- amorphous InGaZnO4 (cooled at 270 K/ps), Zn atom (bonded to 4 O; to 5 O without the defect; 2.57 Å from the defect) at an O vacancy (charge 0; the missing O was bonded to 2 In and 2 Zn; nearest metals Zn at 1.7 Å, In at 1.9 Å, In at 2.1 Å, Zn at 2.6 Å and Zn at 3.2 Å): HSE06 on r2SCAN geometries (remark: such values missed their lab check; a learned potential made the glass) C_Q(⁶⁷Zn) -16.2 MHz
- a-InGaZnO (In:Ga:Zn = 1:3:6), Zn atom (bonded to 4 O at 1.95 to 2.03 Å), quenched sample no. 3, free of defects: DFT (r2SCAN) (remark: such values missed their lab check; a learned potential made the glass) C_Q(⁶⁷Zn) 15.8 MHz, quadrupolar asymmetry parameter η_Q 0.18
- a-InGaZnO (In:Ga:Zn = 5:1:6), Zn atom (bonded to 4 O; to 5 O without the defect; 2.36 Å from the defect) at an O vacancy (charge +2; the missing O was bonded to 1 In and 3 Zn; nearest metals Zn at 2.0 Å, In at 2.3 Å, Zn at 2.4 Å, Zn at 2.5 Å and In at 3.6 Å): DFT (r2SCAN) (remark: such values missed their lab check; a learned potential made the glass) C_Q(⁶⁷Zn) 26.1 MHz, quadrupolar asymmetry parameter η_Q 0.87
- a-InGaZnO (In:Ga:Zn = 1:1:4), Zn atom (bonded to 4 O; 2.85 Å from the defect) at an O vacancy holding one H (charge -1; as H on metal; the missing O was bonded to 1 In and 2 Zn; nearest metals Zn at 1.9 Å, Zn at 1.9 Å, In at 2.5 Å, Zn at 3.0 Å and Ga at 3.1 Å): LAK on r2SCAN geometries (remark: such values missed their lab check; a learned potential made the glass; metals trap two of the electrons, and in HSE06 such forms are almost never as stable as charge +1; includes a lasting rearrangement of the glass) C_Q(⁶⁷Zn) 18.1 MHz